## weberite-type Ag2Te2O7
r2SCAN meta-GGA results
magnetic moment per atom: 0.00 Bohr magnetons per atom

## Ac2BiO2 (Cmce, No. 64), temperature: 300, bands: hse06
derived from Boltzmann transport at a constant relaxation time (r2SCAN's bands fitted to HSE06's, with spin-orbit coupling), and from Boltzmann transport with scattering in proportion to the density of states (r2SCAN's bands fitted to HSE06's, with spin-orbit coupling) results
undoped Seebeck coefficient at 300 K on which both scattering models agree: 233 uV/K

## BaAc3Co3NiC8 (P4_1, No. 76)
HSE06 hybrid DFT results
calculated Eg: 0.72 eV

## CaFeN (P4_2/mmc, No. 131)
r2SCAN meta-GGA results
atomic volume: 15.6 A^3/atom

## Ca2MgSiF2 (P6_3/mmc, No. 194)
r2SCAN meta-GGA results
bulk modulus K: 52 GPa

## HfTi4N5 (I4/m, No. 87), spin-orbit: if heavy
Eliashberg theory (on r2SCAN's linear response, with PBEsol's spin-orbit correction) results
Tc (isotropic Migdal–Eliashberg): 13.5 K
anisotropic Eliashberg Tc (r2SCAN, with any spin-orbit correction): 14.0 K
electron-phonon coupling constant: 0.83
α²F-weighted log-average phonon energy from r2SCAN, including any correction for SOC: 29.8 meV
linear specific heat coefficient γel (r2SCAN, incl. any SOC correction): 18.51 mJ/(mol K²)
intrinsic London penetration depth from r²SCAN, with any correction for spin-orbit coupling: 38 nm

## Li3BC2 (C2/m)
r2SCAN meta-GGA results
smallest principal plasma frequency ħω_p: 2.43 eV
median-to-maximum ratio of the plasma frequencies along the three principal axes: 0.93
solar absorptivity of a planar surface: 37 %
visible light transmittance of a film 10 nm thick: 80 %
plasmonic FOM (−Re ε/Im ε) at 633 nm: 2.52
spectral reflectance at 633 nm: 61 %

## Bi2GeO5(310) surface (Cmc2_1, No. 36)
r2SCAN meta-GGA results
surface formation energy: 0.72 J m⁻²

## Cu7MgGe8O24 (P2/m, No. 10)
HSE06 hybrid DFT results
calculated Eg: 3.94 eV

## Ca2TaNbO4F2 (Ima2, No. 46)
r2SCAN meta-GGA results
ΔEf: -3.31 eV/atom

## Sr3Ta2O8 (C2/c, No. 15)
r2SCAN meta-GGA results
κph,a (300 K, r2SCAN BTE): 3.96 W m⁻¹ K⁻¹
κ_lat,b (300 K, BTE, r2SCAN): 3.58 W m⁻¹ K⁻¹
c-axis κ_lat at 300 K from first-principles Boltzmann transport (r²SCAN): 4.45 W m⁻¹ K⁻¹
phonon mean free path at which the normalized cumulative κL reaches 0.5 (BTE with r2SCAN, T = 300 K): 55.4 nm
directionally averaged lattice thermal conductivity κl at 300 K for a monoisotopic composition (Peierls–Boltzmann equation, r2SCAN): 3.99 W m⁻¹ K⁻¹
four-phonon scattering fraction for heat-carrying modes at 300 K from the Boltzmann transport equation with r2SCAN: 4.2 %

## Hf8O15 (Imm2, No. 44)
r2SCAN meta-GGA results
magnetic moment per atom: 0.00 Bohr magnetons per atom

## Bi5Pd2Ge3Sb5O30 (C2, No. 5)
r2SCAN+rVV10 results
bulk modulus K: 160 GPa

## Ag3In8Ga(201) surface (C2, No. 5)
r2SCAN meta-GGA results
surface formation energy: 0.61 J m⁻²

## La2ThSi6CN10 (Cmm2, No. 35)
r2SCAN meta-GGA results
atomic volume: 12.7 A^3/atom

## HfS (P6_3/mmc, No. 194)
HSE06 hybrid DFT results
calculated Eg: 0.00 eV